DFT results

| Compound | Case | Method | Remark | Desorption energy of the etch product [eV] |
|---|---|---|---|---|
| (110) facet of CuCl | reaction Cu(OCH3)* → Cu vacancy + Cu(OCH3)(g) at a top Cu atom (originally bonded to 3 Cl), 1.60 nm² surface cell | rev-vdW-DF2//r²SCAN+rVV10 | not checked against measurements; the whole slab distorted, so it may not be the real surface | 2.89 |
| rutile SnO2(110) fluorinated to a coverage of 9.3 F atoms/nm² | reaction Sn(SCH3)2* + 2 F* → Sn vacancy + SnF2(SCH3)2(g) at a top Sn atom (originally bonded to 5 O and 1 F), 1.29 nm² surface cell | RPBE//r²SCAN+rVV10 | not checked against measurements; a state may be metastable; sensitive to the slab's thickness | 0.89 |
| CoCl2(10-14) + 1 CoCl2 unit | reaction CoI* + Cl* → CoClI(g) at the added Co atom (originally bonded to 4 Cl), 1.49 nm² surface cell | r²SCAN+rVV10 | not checked against measurements | 1.54 |
| α-AlF3 (11-20) | reaction AlBr2* + F* → Al vacancy + AlFBr2(g) at a top Al atom (originally bonded to 5 F), 1.39 nm² surface cell | HSE06-D3(BJ)//r²SCAN+rVV10 | not checked against measurements; a state may be metastable | 3.35 |
| β-PbF2 (111) surface | reaction PbH2* → Pb vacancy + PbH2(g) at a top Pb atom (originally bonded to 7 F), 1.35 nm² surface cell | ωB97M-V//r²SCAN+rVV10 | not checked against measurements; a state may be metastable; may include a rearrangement of the surface; the vacancy's form may be peculiar to r2SCAN+rVV10 | 1.62 |
| Fe(110) surface with an adatom | reaction Fe(CH3COO)2* → Fe(CH3COO)2(g) at the added Fe atom (originally bonded to 4 Fe), 1.44 nm² surface cell | rev-vdW-DF2//r²SCAN+rVV10 | not checked against measurements; a state may be metastable; its electronic state is in doubt | 4.03 |
| ScF3(100) at its sixfold site | reaction Sc(NMe2)2* + F* → Sc vacancy + ScF(NMe2)2(g) at a top Sc atom (originally bonded to 6 F), 1.62 nm² cell | ωB97M-V//r²SCAN+rVV10 | not checked against measurements; a state may be metastable; includes a rearrangement of the surface; the vacancy's form may be peculiar to r2SCAN+rVV10 | 4.84 |
| FeF3(01-12) (5-fold-coordinated site) | reaction FeBr* + 2 F* → Fe vacancy + FeF2Br(g) at a top Fe atom (originally bonded to 5 F), 1.33 nm² surface cell | ωB97M-V//r²SCAN+rVV10 | not checked against measurements; a state may be metastable | 4.77 |